DFT results

1. uncoated rutile-phase SnO2(110), ordered monolayer of the amine C18H39N (R-NH2 → RNH2*, R = octadecyl): r²SCAN+rVV10 on rev-vdW-DF2 geometries (remark: this kind of calculation missed its lab check; sensitive to the slab's thickness; at one density or more, not every molecule is bonded to the surface) most stable coverage by energy per molecule (among 2.33, 3.11 and 4.66) 2.33 molecules/nm²
2. (111) face of bare rhodium, ordered monolayer of the carboxylic acid C12H24O2 (R-COOH → RCOO* + ½ H2, R = undecyl): r²SCAN+rVV10 on rev-vdW-DF2 geometries (remark: this kind of calculation missed its lab check) most stable coverage by energy per molecule (among 4.02, 4.6 and 5.36) 4.02 molecules/nm²
3. pristine m-WO3(001), ordered monolayer of the carboxylic acid C7H5F9O2 (R-COOH → RCOO* + H*, R = 1H,1H,2H,2H-perfluorohexyl, H* on a surface anion): optB88-vdW on rev-vdW-DF2 geometries (remark: this kind of calculation missed its lab check; at one density or more, protons moved, so the layer isn't quite the equation's product) more stable of the coverages 1.84 and 3.69 by energy per molecule 3.69 molecules/nm²
4. uncoated rutile-phase TiO2(110), ordered monolayer of the phosphonic acid C11H26NO3P (R-PO(OH)2 → RPO3H* + H*, R = 11-aminoundecyl, H* on a surface anion): optB88-vdW on rev-vdW-DF2 geometries (remark: this kind of calculation missed its lab check; sensitive to the slab's thickness; at one density or more, not every molecule is bonded to the surface; at one density or more, protons moved, so the layer isn't quite the equation's product) most stable coverage by energy per molecule (among 2.61, 3.49 and 5.23) 2.61 molecules/nm²
5. bare monoclinic ZrO2(001), ordered monolayer of the phosphonic acid C18H39O3P (R-PO(OH)2 → RPO3H* + H*, R = octadecyl, H* on a surface anion): optB88-vdW on rev-vdW-DF2 geometries (remark: this kind of calculation missed its lab check; at one density or more, includes a rearrangement of the surface; at one density or more, protons moved, so the layer isn't quite the equation's product) more stable of the coverages 2.48 and 3.73 by energy per molecule 2.48 molecules/nm²
6. pristine ZrN(100), ordered monolayer of the phosphonic acid C6H7O3P (R-PO(OH)2 → RPO3H* + ½ H2, R = phenyl): BEEF-vdW on rev-vdW-DF2 geometries (remark: this kind of calculation missed its lab check) most stable coverage by energy per molecule (among 3.18, 3.82 and 4.77) 3.18 molecules/nm²
7. (111) face of bare nickel, ordered monolayer of the carboxylic acid C5H10O2 (R-COOH → RCOO* + ½ H2, R = butyl): optB88-vdW on rev-vdW-DF2 geometries (remark: this kind of calculation missed its lab check) most stable coverage by energy per molecule (among 3.85, 4.81 and 5.5) 4.81 molecules/nm²